Simulation summary

Task: estimate the DFT-r2SCAN result for CaThB$_4$C$_4$ (space group P4/mnc).
Answer: bulk modulus B 177 GPa

Task: estimate the DFT-r2SCAN result for K5Na24 (space group I-43m).
Answer: bulk modulus B 6 GPa

Q: What does DFT-r2SCAN give for MgNi$_8$Pt$_{19}$Ag$_8$ (space group P$\bar{3}$m1) (remark: the magnetic order is undecided)?
A: The total magnetic moment per atom is 0.00 μ_B/atom.

Task: estimate the DFT-r2SCAN result for Sc$_4$Ti$_9$C$_{11}$ (space group C2/m).
Answer: bulk modulus B 181 GPa

Task: estimate the DFT-r2SCAN result for Cr$_3$GeC$_6$Te$_2$ (space group P$\bar{6}$m2) (remark: the magnetic order is undecided).
Answer: total magnetic moment per atom 0.36 μ_B/atom

Task: estimate the DFT-r2SCAN result for Ca$_2$Rh$_2$Al (space group Immm).
Answer: E$_f$ -0.67 eV atom⁻¹

Q: What does DFT-r2SCAN give for Rh (rhodium metal) (space group P6$_3$/mmc)?
A: The density ρ is 12.44 g/cm³, the energy relative to competing phases is 22 meV/atom, the cohesive energy of the solid is 5.42 eV atom⁻¹ and the density of states at the Fermi energy is 1.33 per eV per atom.
Experimentally, Rh (Fm-3m) has a cohesive energy of 554 kJ/mol (0 K). Experimentally, Rh (fcc, Fm-3m) has a density of 12.4 g/cm³ (298 K).

Task: estimate the r²SCAN+rVV10 result for LiAlTe$_2$ (lithium aluminum telluride) (space group R3).
Answer: total magnetic moment per atom 0.00 μ_B/atom

Task: estimate the DFT-r2SCAN result for KNaMg$_2$H$_6$ (space group R32).
Answer: bulk modulus B 38 GPa

Task: estimate the DFT-r2SCAN result for CaLuYO$_4$ (space group Pnma).
Answer: E$_f$ -3.64 eV atom⁻¹

Q: What does DFT-r2SCAN give for the (100) surface of Mg23Cd7AuGaO32 (space group Cm) (remark: may be polar)?
A: The surface energy per unit area is 1.24 J m⁻².

Task: estimate the DFT-r2SCAN result for the (001) facet of LuZrF$_7$ (space group P2$_1$).
Answer: adsorption energy of CO calculated with this run's functional -0.30 eV

Q: What does r²SCAN+D4 give for TiMo3Te8 (space group P-3m1)?
A: The modulus of elasticity in shear is 18 GPa and the modulus of elasticity is 47 GPa.

Task: estimate the DFT-PBEsol result for the (101) surface of Li4Ta3Mo4Re3N16 (space group Amm2) (remark: may be polar).
Answer: surface energy per unit area 2.32 J m⁻²

Q: What does DFT-r2SCAN give for MgZnAs$_4$ (space group F222)?
A: The computed E$_{gap}$ is 1.45 eV.

Q: What does r²SCAN+U ΔSCF, scaled to measurement give for brownmillerite-type dicalcium aluminate?
A: The estimated lowest 4f→5d absorption energy of Ce³⁺ is 3.53 eV.

Task: estimate the HSE06, as a correction to r²SCAN result for the (10$\bar{1}$) facet of La$_2$Si$_2$O$_7$ (lanthanum disilicate) (space group P2$_1$/c) (against: SiC).
Answer: E$_{vac}$ − E$_{VBM}$ (HSE06) 8.09 eV and E$_{vac}$ − E$_C$ (HSE06) 1.62 eV

Task: estimate the DD-r²SCANH with spin-orbit coupling result for Cd$_6$Te$_5$S (space group P$\bar{4}$2$_1$m).
Answer: smallest vertical gap relative to the band gap E$_g$, both from DD-r2SCANH 0.00 eV

Task: estimate the DFT-r2SCAN result for the (110) facet of La$_3$CBi (space group Cmmm).
Answer: surface energy per unit area 0.63 J m⁻²

Q: What does r²SCAN+rVV10 give for BeSb$_2$ (space group C2/c)?
A: The mean atomic volume is 26.0 Å³/atom.

Q: What does G0W0@r²SCAN give for SbP$_4$O$_{12}$ (space group P$\bar{1}$)?
A: The one-shot GW band gap is 4.75 eV.

Task: estimate the r²SCAN+rVV10 result for the (010) facet of α-gallium oxyhydroxide (space group Pnma).
Answer: semi-local DFT ionization potential (IP) 7.92 eV and electron affinity χ from a semilocal functional 3.44 eV

Task: estimate the DFT-r2SCAN result for CuAl(PO$_4$)F (space group P$\bar{1}$).
Answer: self-trapping energy for holes 0.55 eV and separation between the STH level and the top of the valence band 1.26 eV

Task: estimate the DFT-r2SCAN result for NaSiB3 (space group R-3m).
Answer: density ρ 2.35 g/cm³, energy relative to competing phases -63 meV/atom and cohesive energy of the solid 5.02 eV atom⁻¹

Task: estimate the DFT-r2SCAN result for TiTa$_2$Bi (space group P4/nmm).
Answer: density ρ 12.06 g/cm³, energy relative to competing phases 45 meV/atom, cohesive energy of the solid 5.80 eV atom⁻¹ and density of states at the Fermi energy 0.95 per eV per atom

Task: estimate the DFT-r2SCAN result for Mg2InN (space group P63/mmc).
Answer: density ρ 4.35 g/cm³, cohesive energy of the solid 3.21 eV atom⁻¹ and density of states at the Fermi energy 0.192 per eV per atom

Q: What does DFT-HSE06 give for LiIO$_3$ (lithium iodate) (space group Pnma)?
A: The computed E$_{gap}$ is 5.13 eV.
Measurements on LiIO3 (P63) find an optical gap of 4.0 eV (single crystal, approximate one-photon absorption edge).

Task: estimate the r²SCAN+rVV10 result for BeSnP$_2$ (space group P$\bar{3}$m1).
Answer: mean atomic volume 20.5 Å³/atom

Q: What does DFT-r2SCAN give for $\mathrm{He_{i}}$ in Sc$_6$Ti$_3$C$_8$ (space group P$\bar{3}$1m)?
A: The binding energy for single-He insertion is -0.71 eV, the ΔV$_{rel}$(He_i) is 2.2 Å^3 and the change in total magnetization of the cell upon insertion of one He atom is 0.00 μ_B.

Q: What does r²SCAN+rVV10 give for ZnInI$_3$ (space group Pmma)?
A: The bulk modulus B is 14 GPa.

Task: estimate the r²SCAN+rVV10 result for SrCaI4 (space group P2/c).
Answer: E$_f$ -1.86 eV atom⁻¹

Q: What does DFT-HSE06 give for Mg$_{31}$Pd$_2$Zr$_{15}$O$_{64}$ (space group Pm)?
A: The computed E$_{gap}$ is 2.43 eV.